Calculations on rhombohedral Hg(CNO)2 (space group R-3m) with r2SCAN+rVV10 yield a magnetic moment of 0.00 μB per atom.
Calculations on triclinic CsTlTa2Se6 (space group P1) with r2SCAN+rVV10 yield a magnetic moment of 0.00 μB per atom.
With HSE06, we obtain for orthorhombic CsNbMoO6 (space group Ima2) a magnetic moment of 0.00 μB per atom.
With PBE, we obtain for hexagonal LiMgGa (space group P-62m) a magnetic moment of 0.00 μB per atom.
With HSE06, we obtain for CsClF2 (space group Pnma) a magnetic moment of 0.00 μB per atom.
With r2SCAN+rVV10, we obtain for CsLiThSe3 (space group Cmcm) a magnetic moment of 0.00 μB per atom.
With r2SCAN+rVV10, we obtain for rhombohedral LuCrSe3 (space group R3c) a magnetic moment of 0.60 μB per atom.
With r2SCAN+rVV10, we obtain for orthorhombic RbTaWO6 (space group Imma) a magnetic moment of 0.00 μB per atom.